Calculated properties

With rev-vdW-DF2, we obtain for the SiHC(CH3)(NCH3)2–NiSi(010) adsorption system (nickel/silicon surface termination, Miller indices in the b < a < c setting) a shortest N-Si distance (adsorbate N, surface Si) of 1.76 Å, a shortest Si-Ni distance (adsorbate Si, surface Ni) of 2.29 Å, a nearest-neighbour distance from adsorbate Si to surface Si of 2.43 Å, a length of the longest C-N bond within the adsorbed species of 1.47 Å, a C–C bond length in the adsorbate of 1.53 Å and a r(C–Si) within the adsorbate of 2.04 Å.